tetragonal YSi$_{3}$(101) surface (#139)
functional: DFT (r2SCAN)
workfunction: 4.4 eV

La3AgSn3 (C2/m)
functional: DFT (r2SCAN)
magnetic moment per atom: 0.0 μ_B/atom

tetragonal Ca$_{4}$MnO$_{5}$ (#87)
functional: r²SCAN+U
formation energy of a surface O vacancy: 6.12 eV

orthorhombic cesium ruthenate (#62)
functional: hybrid DFT (HSE06)
calculated E$_{g}$: 2.7 eV